Calculated properties

According to PET-MAD-S 1.6 (machine-learned potential), AgBiF4 [I41/amd] (+2.4% biaxial strain in the (001) plane) has a lowest optical phonon at the zone centre (negative if imaginary) of 32.69 cm⁻¹.
At the optPBE-vdW level, SrPdSi [P63/mmc] shows a volume of 24.0 Å³ per atom.